First-principles data

| compound | space group | case | theory | remark | result |
|---|---|---|---|---|---|
| wurtzite AlN | P63mc | S on N's site next to S on N's site, charge -1, spin 1/2, about Cs symmetry | r²SCAN on HSE06 geometries | - | total spin-up minus spin-down population of the Al atoms 0.64 electrons; total spin-up minus spin-down population of the N atoms 0.36 electrons; total spin-up minus spin-down population of the S atoms 0.00 electrons |
| gas-phase protolysis InCp + CH3C(O)OH → In(CH3C(O)O) + CpH | - | - | ωB97X-D3(BJ) | - | molar activation entropy from infinitely separated reactants along the singlet reaction path at 1 bar and 298 K -149.1 J/(mol K); zero-point energy correction to the activation enthalpy from separated reactants (singlet pathway) -12.4 kJ/mol |
| amorphous In-Ga oxide (In:Ga = 1:2) | - | O atom (bonded to 2 In and 1 Ga; 3.77 Å from the defect) at interstitial H (charge +1; as a hydroxyl; nearest metals Ga at 2.4 Å, Ga at 2.5 Å, In at 2.5 Å, Ga at 2.6 Å and In at 2.8 Å) | LAK on r²SCAN geometries | such values missed their lab check; a learned potential made the glass | ¹⁷O quadrupole coupling constant (C_Q) 3.98 MHz |
| an extra Ir atom in amorphous Hf2Si2O5N2 | - | Fermi level at mid-gap | r²SCAN+rVV10 on r²SCAN geometries | not checked against measurements; a learned potential made the glass; no lower charge was tried | stable charge state q 0.00 e |
| the gas-phase dissociation W(O)Et4⁺ (rearranged) → WEt4⁺ (rearranged) + O | - | - | ωB97M-V//ωB97X-D3(BJ) | not checked against measurements | dissociation energy D_0 5.57 eV |
| C1 N4 Si2 | Aea2 | platinum dopant on a silicon site | DFT-HSE06 | - | closest platinum–nitrogen distance, charge state -2 2.06 Å; off-centre displacement of the Pt atom at charge -2 0.63 Å; closest platinum–nitrogen distance, charge state -3 2.04 Å; off-centre displacement of the Pt atom at charge -3 0.92 Å; closest platinum–nitrogen distance, charge state -4 1.97 Å; off-centre displacement of the Pt atom at charge -4 1.00 Å |
| PtSSe on HfS2 with the S plane at the interface (S-Pt-Se upward), AbC CbA stacking | - | stacking listed bottom to top, anions in uppercase, layers strained to a common in-plane lattice constant | HSE06-D3(BJ) on r²SCAN+rVV10 geometries | not checked against measurements; sensitive to the layer spacing, which this method didn't relax | ΔE vs. AbC AcB stacking 126.23 meV per unit cell |
| Nb1 Si2 | P6222 | iron dopant on a silicon site | DFT-r2SCAN | - | Bader charge on Fe 0.08 e; magnetic moment on the Fe atom 2.87 μB; relaxation volume ΔV_rel 1.9 Å³; minimum Fe-Si distance 2.56 Å; minimum Fe-Nb distance 2.65 Å |
| cubic Y2O3 | Ia-3 | Al on Y's site next to interstitial H, charge +2, spin 1/2, on the Y site with 6 O at a mean 2.28 Å, about C1 symmetry | DFT-HSE06 | - | total spin-up minus spin-down population of the Al atoms -0.01 electrons; total spin-up minus spin-down population of the H atoms 0.00 electrons; total spin-up minus spin-down population of the O atoms 1.03 electrons; total spin-up minus spin-down population of the Y atoms -0.03 electrons |
| amorphous In-Ga-Zn oxide (In:Ga:Zn = 1:2:1) | - | O atom (bonded to 1 In and 2 Ga; 3.48 Å from the defect) at an O vacancy holding two H (charge 0; as two H on metals; the missing O was bonded to 2 Ga and 1 Zn; nearest metals Zn at 1.7 Å, Ga at 1.9 Å, Ga at 2.1 Å, Ga at 3.1 Å and Zn at 3.3 Å) | DFT-r2SCAN | such values missed their lab check; a learned potential made the glass | ¹⁷O quadrupole coupling constant (C_Q) 4.93 MHz; η_Q 0.32 |
| reaction Rh(hfac)(CO)2* → Rh(hfac)(CO)* + CO* on Rh(111) precovered with 11.4 Al per nm² | - | 1.57 nm² cell, hfac: hexafluoroacetylacetonate | optB88-vdW//rev-vdW-DF2 | the same calculation in rev-vdW-DF2 missed its lab check on clean surfaces' barriers; the layer has a lower arrangement that the search missed; the surface itself rearranges; the search may have missed a lower arrangement of the layer; it binds differently on the clean surface | change in transition-state energy from the clean surface, with both energies relative to the gas -1.98 eV |
| the first transition state in the aqueous oxidation of the Si-Si bond of SiF3-Si(GeH3)3 (a cluster model of SiGe) by peracetic acid | - | 3 further explicit waters, etchant at 1 mol/L, multistep oxidation; at this point: Si-O forms and H transfer | ωB97M-V/SMD//B3LYP-D4 | - | Wiberg bond index (WBI) for the Si-Si bond to the departing group 0.90; IAO atomic charge at the Si centre 1.67 e; partial charge on the leaving silicon from intrinsic atomic orbital analysis -0.14 e; Wiberg bond order of the Si–O bond being formed 0.28 |
| Al1 Sc2 | P63/mmc | random distribution of aluminum vacancies, mean over directions with stationary atoms, defect-to-lattice-site ratio 5.9:100, or 18% of the aluminum positions | PBEsol + Kubo-Greenwood | many defects may have changed form on relaxing | residual resistivity ρ_0 174 μΩ-cm; residual electrical resistivity normalized by defect concentration 30 μΩ cm per % of sites |
| aqueous cleavage of the B-O bond of B(OH)F-OSi(OH)3 (a cluster model of borosilicate glass) by HO2⁻ (keeping its O-O bond) | - | explicit solvation by 3 further H2O, 1 mol dm⁻³ etchant, associative mechanism as an alternative to the lowest route found | ωB97M-V/C-PCM//B3LYP-D4 | this method missed its lab check | overall free-energy barrier ΔG‡ (25 °C, largest climb from the reactants or any earlier minimum) 85.4 kJ/mol |
| a bilayer of HfSSe (S-Hf-Se from the bottom) sliding from AbC AbC to AbC BcA stacking | - | sites lettered from the bottom, anions in capitals | rev-vdW-DF2 | not checked against measurements; sensitive to the choice of valence shells | interlayer binding energy per unit area in AbC AbC stacking 19.38 meV/Å^2; sliding activation energy out of AbC AbC stacking 30.77 meV per unit cell; sliding barrier per unit area out of AbC AbC stacking 2.631 meV/Å^2; sliding activation energy out of AbC BcA stacking 3.20 meV per unit cell; peak interlayer shear stress out of AbC AbC stacking 486 MPa |
| baddeleyite-type HfO2 | - | barium dopant on a hafnium site | DD-RSH-CAM | - | closest barium–oxygen distance, charge state +2 2.35 Å; off-centre displacement of the Ba atom at charge +2 0.69 Å; off-centre displacement of the Ba atom at charge 0 0.51 Å |
| surface-hydroxylated α-Al2O3(0001) with bridge-bonded OH at an areal density of 15.3 nm⁻² | - | band of the rock of CH3 bonded to Si (the 2nd highest in wavenumber of 3 such; 2 modes per cell) at the reacting site before the step O-SiMe3* + AlMe3 → O-AlMe2* + SiMe4 (earlier: SiMe3(NMe2) binds at O-H and loses NMe2 as HNMe2), 1.4 nm² surface cell | DFT-PBEsol | such values missed their lab check in r2SCAN+rVV10 | intensity-weighted mean harmonic frequency 729 cm^-1 |
| gaseous Fe(CO)3(thf) | - | name: tricarbonyl(tetrahydrofuran)iron | ωB97X-D3(BJ) | - | net Hirshfeld charge on the Fe atom 0.00 e; q_Hirshfeld per CO ligand -0.10 e; Hirshfeld group charge of tetrahydrofuran 0.26 e; Fe Hirshfeld spin population 2.00; Hirshfeld spin density on each carbonyl ligand -0.03; Hirshfeld spin population on the tetrahydrofuran ligand 0.07 |
| zinc-blende AlAs | F-43m | interstitial H next to interstitial H, charge 0, nearly D2d symmetry, local vibrational mode: the highest of 3, mainly a stretch of H-H | DFT-r2SCAN | - | Δω_harm (H → D at both defect H atoms) -1155.6 cm^-1; ν(H)/ν(D) (harmonic, H → D at both defect H atoms) 1.414 |
| aqueous Ge(OGeH3)(OH)2-OGeH3 + H3PO4 reaction (Ge–O cleavage, GeO2 cluster model) | - | explicit solvation by 3 further H2O, 1 mol dm⁻³ etchant, by an associative mechanism | ωB97M-V/SMD//B3LYP-D4 | this method missed its lab check | electronic energy of the reactant complex relative to the isolated reactants -58.0 kJ/mol; electronic energy change from the isolated reactants to the first TS (germanium–oxygen bond formation and hydrogen transfer) -37.7 kJ/mol; E_el(INT1, adduct) − E_el(separated reactants) -48.0 kJ/mol; electronic energy of the addition intermediate Int2 relative to the separated-reactant asymptote -65.1 kJ/mol; E_el(TS2, Ge–O cleavage) − E_el(separated reactants) -48.3 kJ/mol; ΔE_elec of the product complex vs. separated reactants -62.1 kJ/mol |
| heavily C-doped GaAlAs2 (P-4m2) with 6.25% substitution on the Al sublattice (6.8×10²⁰ cm⁻³) | - | ordered alloy, neutral dopants in a periodic supercell, undoped r2SCAN lattice parameters, without SOC | LAK on r²SCAN geometries | not checked against measurements; a negative gap means that bands overlap | theoretical energy gap between the highest occupied and lowest unoccupied bands of the doped cell on the k-point mesh -0.064 eV |
| gas-phase dissociation ZrCl3(dmae) → ZrCl3 + dmae | - | dmae: 2-dimethylaminoethoxo | ωB97M-V//ωB97X-D3(BJ) | not checked against measurements | bond dissociation energy at 0 K 5.60 eV |
| reaction Si3H8* → SiH3SiH2* + SiH3* on the Co/Si termination of CoSi(100) precovered by CH2CHCH2 at 3.4 per nm² | - | supercell area of 1.17 nm² | harmonic transition-state theory on r²SCAN+rVV10//rev-vdW-DF2 | the same calculation in rev-vdW-DF2 missed its lab check on clean surfaces' barriers; the layer rearranges into a higher form than its reference, and a lower one may exist; the barrier may be far too high, as the path may not begin at the reactant's lowest pose; a lower path, on which other bonds change too, may exist; the slab's lower magnetic state isn't used | log10 of the reverse reaction rate per site in s⁻¹ at unit coverages and 300 °C -17.0 |
| antipolar o-HfO2 (Pbca) with 12.5% La cation substitution compensated by 3.12% vacancies on the O sublattice | - | Hf28La4O62 SQS supercell, one configuration, matched to the polar phase's (111) plane at +2% biaxial strain, own lowest-energy orientation | DFT-PBEsol | not checked against measurements | energy difference with respect to the film in the monoclinic phase -12.7 meV per formula unit |
| post-reaction complex of the ligand exchange NiCl2 + In(CH3)3 → Ni(CH3)Cl + In(CH3)2Cl in the gas phase | - | triplet spin state | ωB97M-V//ωB97X-D3(BJ) | not checked against measurements | 298 K enthalpy referenced to the isolated reactants -151.3 kJ/mol |
| Al1 F3 | - | PKA on the Al sublattice, α-AlF3, 6 F neighbours, 176-atom supercell at 0 K, PKA direction [-0.73 1 -0.27 0.68], 43° from the closest bond direction, impact parameter 0.8 Å with the F atom 3.6 Å ahead | r²SCAN molecular dynamics | not checked against measurements; from the kinematics of one head-on collision with a free atom | lowest Xe ion impact energy that can deliver the threshold recoil for any residual damage 50.2 eV; E_min of electrons to transfer E_d (any surviving defect) 275 keV |
| amorphous InGaZnO4 of low density (5.53 g/cm³) | - | H atom (neighbours Ga at 1.66 Å (which has 3 O), Zn at 1.83 Å (3 O); nearest O at 2.65 and 2.75 Å) at an O vacancy holding one H (charge 0; as H on metal; the missing O was bonded to 1 In, 1 Ga and 1 Zn; nearest metals Ga at 1.7 Å, Zn at 2.2 Å, In at 2.6 Å, Zn at 3.1 Å and Zn at 3.5 Å) | HSE06 on r²SCAN geometries | a learned potential made the glass; this form is never the stable one in HSE06 | local s spin magnetization inside the PAW sphere 0.005 electrons |
| diamond-cubic Ge | - | complex formed by a lattice vacancy and a lattice vacancy, energetically preferred configuration in each charge state | HSEsol | the spin is unsure | trace of the relaxation volume tensor for q = -2, E_F at the VBM -32.2 Å³; defect relaxation volume in charge state -2 at E_F = E_CBM -47.9 Å³; formation energy shift per percent of tensile biaxial (001) strain, q = -2, at E_F = E_V 198 meV/%; strain sensitivity of the defect formation energy under [110] uniaxial tensile stress, signed minimum over orientations (q = -2, Fermi level at VBM) 71 meV/%; strain coefficient of the formation energy (tension positive) for uniaxial loading along [110] with free lateral relaxation, most positive over orientations, charge -2, Fermi level at E_V 122 meV/% |
| amorphous GaZnO_x (Ga/Zn = 1/1) | - | Ga atom (bonded to 4 O; to 5 O without the defect; 2.01 Å from the defect) at an O vacancy (charge +2; the missing O was bonded to 2 Ga and 1 Zn; nearest metals Ga at 2.0 Å, Ga at 2.4 Å, Zn at 2.7 Å, Ga at 3.5 Å and Ga at 3.7 Å) | DFT-r2SCAN | such values missed their lab check; a learned potential made the glass | ⁷¹Ga C_Q -39.2 MHz; η_Q 0.53 |
| monoclinic ZrO2 | - | complex formed by a gallium dopant on a zirconium site and a nitrogen dopant on an oxygen site, charge +1, spin 1/2, on the O site with 3 Zr at a mean 2.09 Å, about C1 symmetry, nucleus: O with 3 Zr at 2.03 to 2.19 Å, 2.84 Å from the atom with the most spin | DFT-HSE06 | this charge is never the stable one | oxygen-17 hyperfine interaction tensor eigenvalue closest to zero -3.08 MHz; ¹⁷O A-tensor eigenvalue of intermediate magnitude -3.20 MHz; ¹⁷O principal hyperfine coupling constant (largest in magnitude) -12.9 MHz; core-polarization contribution to the ¹⁷O isotropic hyperfine coupling constant 2.48 MHz |
| one carbon atom introduced into the amorphous Ru70Ta30 structure | - | in one cell, at the highest saddle of the easiest endless path, with nearby atoms Ru 1.92, Ru 2.03, Ta 2.07, Ta 2.17 Å away | DFT-r2SCAN | a learned potential made the glass | C Bader charge -1.11 e; partial atomic volume Ω_C (rough estimate) 7.7 Å³; largest shift in a host atom's position (one tantalum atom) 0.64 Å |
| Nb | Im-3m | Cl interstitial at the 1/2⟨111⟩ edge dislocation, 1/2⟨111⟩(110) slip system, dislocation line along ⟨112⟩, one defect every 8.0 Å along the dislocation | r²SCAN on PBEsol geometries | this method missed its lab check in other metals | dislocation binding energy E_b (E_b > 0 means attraction) 1.06 eV |